First-principles data

Crystal; Symmetry; Functional; Result
rhombohedral Ti3Fe8Si; R3m, rhombohedral; r²SCAN; "mean Bader charge (Ti) 1.31 e; mean Bader charge (Fe) -0.43 e; mean Bader charge (Si) -0.50 e"
tetragonal Ag4NiF6; P4/mnc, tetragonal; r2SCAN+U; "mean Bader charge (Ag) 0.77 e; mean Bader charge (Ni) 1.42 e; mean Bader charge (F) -0.75 e"
CrNi6Pt2; C2/m; r²SCAN; "mean Bader charge (Cr) 1.01 e; mean Bader charge (Ni) 0.09 e; mean Bader charge (Pt) -0.78 e"
Mg2NiIn2; I41/amd; r²SCAN; "mean Bader charge (Mg) 1.46 e; mean Bader charge (Ni) -1.29 e; mean Bader charge (In) -0.82 e"
monoclinic Pt5Ge2; C2/c, monoclinic; r²SCAN; "mean Bader charge (Pt) -0.33 e; mean Bader charge (Ge) 0.83 e"
trigonal CaHf2P3; P-3m1, trigonal; r²SCAN; "mean Bader charge (Ca) 1.41 e; mean Bader charge (Hf) 1.89 e; mean Bader charge (P) -1.73 e"
In2BP3O12; P63/m; r²SCAN; "mean Bader charge (In) 2.14 e; mean Bader charge (B) 2.45 e; mean Bader charge (P) 3.90 e; mean Bader charge (O) -1.54 e"
cubic Cu3ZnCo4O12; Im-3, cubic; r2SCAN+U; "mean Bader charge (Cu) 1.31 e; mean Bader charge (Zn) 1.42 e; mean Bader charge (Co) 1.60 e; mean Bader charge (O) -0.98 e"
cubic Mo6RuGa; Pm-3, cubic; r²SCAN; "mean Bader charge (Mo) 0.20 e; mean Bader charge (Ru) -0.94 e; mean Bader charge (Ga) -0.28 e"
C14H16S4; P-1; r2SCAN+rVV10; "mean Bader charge (C) -0.08 e; mean Bader charge (H) 0.01 e; mean Bader charge (S) 0.25 e"
tetragonal Rb2Na4Co2O5; P4_2/mnm, tetragonal; r2SCAN+U; "mean Bader charge (Rb) 0.77 e; mean Bader charge (Na) 0.86 e; mean Bader charge (Co) 1.01 e; mean Bader charge (O) -1.40 e"
cubic Mg4Ir7Ge6; Im-3m, cubic; r²SCAN; "mean Bader charge (Mg) 1.67 e; mean Bader charge (Ir) -1.03 e; mean Bader charge (Ge) 0.08 e"
Ba4InGa3; Pmm2; r²SCAN; "mean Bader charge (Ba) 1.10 e; mean Bader charge (In) -1.09 e; mean Bader charge (Ga) -1.10 e"
Ca2PuO4; Pbam; r2SCAN+U; "mean Bader charge (Ca) 1.57 e; mean Bader charge (Pu) 2.36 e; mean Bader charge (O) -1.37 e"
ScPoAt; Pmmn; r2SCAN+rVV10; "mean Bader charge (Sc) 1.66 e; mean Bader charge (Po) -1.07 e; mean Bader charge (At) -0.59 e"
Y3Co4Si4; Immm; r²SCAN; "mean Bader charge (Y) 1.71 e; mean Bader charge (Co) -0.77 e; mean Bader charge (Si) -0.51 e"